Calculated properties

compound & case & theory & remark & result \\
\hline
slab of Ge(110) whose top-layer atoms are each capped with one H & etch step (*Ge)(*GeH)2GeH + H2O(g) → (*Ge)(*GeH)GeH(OH) + *GeH2 (H2O breaking the Ge-Ge chain bond), simulation box with 1.36 nm² in-plane area & transition-state theory on RPBE//r2SCAN+rVV10 & r2SCAN+rVV10 missed its lab check on barriers & base-10 logarithm of the reaction rate in s⁻¹ per unoccupied site, starting from the gaseous reactant at 1 Torr and 25 °C -33.0; base-10 logarithm of the reaction rate in s⁻¹ per unoccupied site, starting from the gaseous reactant at 1 Torr and 250 °C -17.8; base-10 logarithm of the reaction rate in s⁻¹ per unoccupied site, starting from the gaseous reactant at 1 Torr and 600 °C -9.5 \\
clean Si(001)-2×1, with its top two layers of Ge & reaction Si2H6(g) → SiH3* + SiH3* (dissociative adsorption; the two halves go to neighbouring atoms of two dimers in one row) at whichever two nearby dimer atoms give the lowest path (bare Ge and bare Ge), 2.36 nm² cell & transition-state theory on r2SCAN+rVV10 & this method missed its lab check on barriers & log₁₀ of the rate of crossing the barrier from the gas, per free site, in s⁻¹, at p = 1 Torr and T = 400 °C -1.6; log₁₀ of the rate of crossing the barrier from the gas, per free site, in s⁻¹, at p = 1 Torr and T = 600 °C -0.9; log₁₀ of the rate of crossing the barrier from the gas, per free site, in s⁻¹, at p = 1 Torr and T = 800 °C -0.4; log₁₀ of the rate of crossing the barrier from the gas, per free site, in s⁻¹, at p = 1 Torr and T = 1000 °C 0.0; lg(k/s⁻¹), adsorbed state → TS, at 400 °C 5.1; lg(k/s⁻¹), adsorbed state → TS, at 600 °C 6.6 \\
clean anatase TiO$_2$(101) & etch step CH3Cl(g) → CH3 (on 1 O) + Cl (on 1 Ti) (CH3Cl breaking its C-Cl bond), periodic surface cell, 1.16 nm² in area & transition-state theory on ωB97M-V//r2SCAN+rVV10 & not checked against measurements & log10 of the rate per vacant site in s⁻¹ for barrier crossing from the gas phase, 1 Torr and 25 °C -18.6; log10 of the rate per vacant site in s⁻¹ for barrier crossing from the gas phase, 1 Torr and 250 °C -9.9; log10 of the rate per vacant site in s⁻¹ for barrier crossing from the gas phase, 1 Torr and 600 °C -5.1; log10 of the rate coefficient in s⁻¹ for crossing the activation barrier from the adsorbed state, 25 °C -17.5; log10 of the rate coefficient in s⁻¹ for crossing the activation barrier from the adsorbed state, 250 °C -4.9; log10 of the rate coefficient in s⁻¹ for crossing the activation barrier from the adsorbed state, 600 °C 1.8 \\
Si(001)-(2×1):H & reaction Si3H8(g) + H* → Si2H5* + SiH4(g) (exchange with a surface group; the molecule's Si atom gives one of its own H atoms to the leaving group, and takes the surface's) at a surface Si atom, slab model with a 2.36 nm² lateral cell & transition-state theory on ωB97M-V//r2SCAN+rVV10 & not checked against measurements & log₁₀ of the rate of crossing the barrier from the gas, per free site, in s⁻¹, at p = 1 Torr and T = 400 °C -7.2; log₁₀ of the rate of crossing the barrier from the gas, per free site, in s⁻¹, at p = 1 Torr and T = 600 °C -5.2; log₁₀ of the rate of crossing the barrier from the gas, per free site, in s⁻¹, at p = 1 Torr and T = 800 °C -3.9; log₁₀ of the rate of crossing the barrier from the gas, per free site, in s⁻¹, at p = 1 Torr and T = 1000 °C -3.0; lg(k/s⁻¹), adsorbed state → TS, at 400 °C 0.5; lg(k/s⁻¹), adsorbed state → TS, at 600 °C 3.3 \\
amorphous SiO$_2$ with 4.1 OH/nm² & reaction O-H* + SiH2I2 → O-SiH2I* + HI (first ligand exchange), slab model with a 1.45 nm² lateral cell & transition-state theory on ωB97M-V//r2SCAN+rVV10 & r2SCAN+rVV10 missed its lab check on barriers; one patch of a glass that a learned potential made & log₁₀ of the rate of crossing the barrier from the gas, per free site, in s⁻¹, at p = 1 Torr and T = 100 °C -4.1; log₁₀ of the rate of crossing the barrier from the gas, per free site, in s⁻¹, at p = 1 Torr and T = 200 °C -3.3; log₁₀ of the rate of crossing the barrier from the gas, per free site, in s⁻¹, at p = 1 Torr and T = 300 °C -2.8; log₁₀ of the rate of crossing the barrier from the gas, per free site, in s⁻¹, at p = 1 Torr and T = 400 °C -2.4; lg(k/s⁻¹), adsorbed state → TS, at 100 °C -1.3; lg(k/s⁻¹), adsorbed state → TS, at 200 °C 1.4 \\
clean Si(001)-2×1 & reaction SiH3CH3(g) → SiH2CH3* + H* (dissociative adsorption; SiH2CH3 goes to the As atom and H to the Si atom) at the two atoms of one dimer (bare Si and bare As), 2.36 nm² cell & transition-state theory on HSE06-D3(BJ)//r2SCAN+rVV10 & r2SCAN+rVV10 missed its lab check on barriers; its electronic state is in doubt & log₁₀ of the rate of crossing the barrier from the gas, per free site, in s⁻¹, at p = 1 Torr and T = 400 °C 0.6; log₁₀ of the rate of crossing the barrier from the gas, per free site, in s⁻¹, at p = 1 Torr and T = 600 °C 0.9; log₁₀ of the rate of crossing the barrier from the gas, per free site, in s⁻¹, at p = 1 Torr and T = 800 °C 1.1; log₁₀ of the rate of crossing the barrier from the gas, per free site, in s⁻¹, at p = 1 Torr and T = 1000 °C 1.3; lg(k/s⁻¹), adsorbed state → TS, at 400 °C 6.7; lg(k/s⁻¹), adsorbed state → TS, at 600 °C 7.9 \\
β-Si$_3$N$_4$(0001) with surface group densities of 6.0 nm⁻² for OH and 6.0 nm⁻² for NH & etch step (*N)2(*NH)SiF + H2O(g) → (*N)2SiF(OH)···*NH2 (H2O adding across the Si-N back bond (to *NH)), simulation box with 1.50 nm² in-plane area & transition-state theory on HSE06-D3(BJ)//r2SCAN+rVV10 with a ωB97M-V cluster correction & r2SCAN+rVV10 missed its lab check on barriers; the surface is metastable, as it has a lower form & base-10 logarithm of the reaction rate in s⁻¹ per unoccupied site, starting from the gaseous reactant at 1 Torr and 25 °C -22.1; base-10 logarithm of the reaction rate in s⁻¹ per unoccupied site, starting from the gaseous reactant at 1 Torr and 250 °C -11.8; base-10 logarithm of the reaction rate in s⁻¹ per unoccupied site, starting from the gaseous reactant at 1 Torr and 600 °C -6.2; log₁₀[k(25 °C)/s⁻¹] for reaction from the adsorbed complex -19.6; log₁₀[k(250 °C)/s⁻¹] for reaction from the adsorbed complex -6.0; log₁₀[k(600 °C)/s⁻¹] for reaction from the adsorbed complex 1.2 \\
bare amorphous InGaZnO4 & etch step CF3I(g) → CF3 (on 1 O) + I (on 2 Zn) (CF3I breaking its C-I bond), 1.16 nm² cell & transition-state theory on rev-vdW-DF2//r2SCAN+rVV10 & not checked against measurements; one patch of a glass that a learned potential made & base-10 logarithm of the reaction rate in s⁻¹ per unoccupied site, starting from the gaseous reactant at 1 Torr and 250 °C -5.5; base-10 logarithm of the reaction rate in s⁻¹ per unoccupied site, starting from the gaseous reactant at 1 Torr and 600 °C -2.6; log₁₀[k(25 °C)/s⁻¹] for reaction from the adsorbed complex -13.8; log₁₀[k(250 °C)/s⁻¹] for reaction from the adsorbed complex -2.5; log₁₀[k(600 °C)/s⁻¹] for reaction from the adsorbed complex 3.6 \\
hydroxylated α-Al$_2$O$_3$ substrate, (0001) face, bridging OH site density 15.3 nm⁻² & reaction O-H* + SiH2Cl2 → O-SiH2Cl* + HCl (first ligand exchange), slab model with a 1.37 nm² lateral cell & transition-state theory on HSE06-D3(BJ)//r2SCAN+rVV10 & r2SCAN+rVV10 missed its lab check on barriers; the products lie above the transition state & log₁₀ of the rate of crossing the barrier from the gas, per free site, in s⁻¹, at p = 1 Torr and T = 300 °C 4.4; log₁₀ of the rate of crossing the barrier from the gas, per free site, in s⁻¹, at p = 1 Torr and T = 400 °C 3.8; lg(k/s⁻¹), adsorbed state → TS, at 100 °C 9.3; lg(k/s⁻¹), adsorbed state → TS, at 200 °C 9.9; lg(k/s⁻¹), adsorbed state → TS, at 300 °C 10.3; lg(k/s⁻¹), adsorbed state → TS, at 400 °C 10.5 \\
otherwise H-terminated 4H-SiC(11$\bar{2}$0) & reaction H(g) + Cl* → HCl(g) (abstraction by a radical) at a surface Si atom, H on an adjacent C, 1.07 nm² surface cell & transition-state theory on rev-vdW-DF2//r2SCAN+rVV10 & r2SCAN+rVV10 missed its lab check on barriers & log₁₀ of the rate of crossing the barrier from the gas, per free site, in s⁻¹, at p = 1 Torr and T = 1100 °C 4.5; log₁₀ of the rate of crossing the barrier from the gas, per free site, in s⁻¹, at p = 1 Torr and T = 1350 °C 4.7; log₁₀ of the rate of crossing the barrier from the gas, per free site, in s⁻¹, at p = 1 Torr and T = 1600 °C 4.8 \\
Si(001)-(2×1) with H on the surrounding sites and one Sn atom in the nearest non-bonded equivalent top-layer site & reaction SiH2Cl2(g) → SiH2Cl* + Cl* (dissociative adsorption) at the two atoms of one dimer (bare Si and bare Si), slab model with a 2.36 nm² lateral cell & transition-state theory on rev-vdW-DF2//r2SCAN+rVV10 & r2SCAN+rVV10 missed its lab check on barriers & log₁₀ of the rate of crossing the barrier from the gas, per free site, in s⁻¹, at p = 1 Torr and T = 400 °C 3.0; log₁₀ of the rate of crossing the barrier from the gas, per free site, in s⁻¹, at p = 1 Torr and T = 600 °C 2.6; log₁₀ of the rate of crossing the barrier from the gas, per free site, in s⁻¹, at p = 1 Torr and T = 800 °C 2.5; log₁₀ of the rate of crossing the barrier from the gas, per free site, in s⁻¹, at p = 1 Torr and T = 1000 °C 2.4; lg(k/s⁻¹), adsorbed state → TS, at 400 °C 11.3; lg(k/s⁻¹), adsorbed state → TS, at 600 °C 11.4 \\
Ir(111), with a quarter layer of O in fcc hollows (2×2) & etch step HF(g) → F (on 1 Ir) + H (on 1 O) (HF splitting its H-F bond, starting over Ir and O), periodic surface cell, 1.02 nm² in area & transition-state theory on RPBE//r2SCAN+rVV10 & not checked against measurements & log10 of the rate per vacant site in s⁻¹ for barrier crossing from the gas phase, 1 Torr and 25 °C -2.3; log10 of the rate per vacant site in s⁻¹ for barrier crossing from the gas phase, 1 Torr and 250 °C -0.2; log10 of the rate per vacant site in s⁻¹ for barrier crossing from the gas phase, 1 Torr and 600 °C 0.9 \\